r²SCAN run on CaTm3HO2F6 in P21/m finished: shear modulus μ = 43.9 GPa, E-modulus = 115 GPa
HSE06 run on cubic KTeO3 in Fm-3m finished: theoretical electronic band gap = 0.54 eV
phonons at Γ and the response to a field (r2SCAN+rVV10) run on W3MoTe2Se6 in R3m, temperature: 600, bands: hse06, carriers: electrons, doping: 19 finished: static relative permittivity supplied to AMSET = 13.1, effective PO phonon energy ħω_PO = 27 meV
Boltzmann equation in r2SCAN+U run on NiMn(BO3)2 in R-3, temperature: 300 finished: mean phonon Γ/ω at room temperature (r2SCAN+U BTE) = 0.78 %, off-diagonal share of the phonon thermal conductivity at room temperature in an r2SCAN+U BTE calculation = 1.24 %
PBEsol run on cubic RhPtAl2 in Fm-3m, wavelength: 633, thickness: 10 finished: CIELAB b* = 3, chroma = 13, flat-surface solar absorptance = 41 %, visible light transmittance of a film 10 nm thick = 50 %, width of the hyperbolic energy window = 0.00 eV, polarised reflectance contrast ΔR at 633 nm = 0 points
linear response in PBEsol run on orthorhombic Ni3Be2Si4 in Imm2 finished: electron-phonon coupling strength = 0.63
r²SCAN run on (110) tetragonal AgGaAlP5 surface in I-4 (remark: may be polar) finished: E_surf = 0.80 J m-2
HSE06 run on tetragonal Hf2SnO6 in P42/mnm finished: theoretical smallest valence-to-conduction band separation at the same k-point = 4.71 eV, calculated density = 8.49 g cm⁻³, energy above the convex hull of competing phases = 42 meV/atom
r2SCAN+U run on Ni4Nb2O9 in Pnna finished: calculated density = 5.90 g cm⁻³, energy above the convex hull of competing phases = 14 meV/atom
HSE06, with r2SCAN's spin-orbit correction run on orthorhombic CdZn5Se3S3 in Pmc21 finished: theoretical bandgap of the photodiode absorber = 2.47 eV
r²SCAN run on tetragonal Ba4NiO5 in P4/nmm finished: magnetic moment per atom = 0.00 μ_B/atom
r2SCAN+rVV10 run on trigonal PtSb2Te5 in P-3m1 finished: shear modulus μ = 22 GPa, E-modulus = 55 GPa